DFT results

Compound & Symmetry & Theory & Lattice constant a [Å] & Lattice constant b [Å] & Lattice constant c [Å] & Density [g/cm³] & Mean distance to the nearest neighbour [Å] & Shortest distance from Bi to its first shell of neighbours [Å] \\
\hline
Bi2 Sb1 Zr3 & Cmcm & DFT (r2SCAN) & 3.849 & 10.72 & 14.43 & 9.077 & 2.930 & 2.899 \\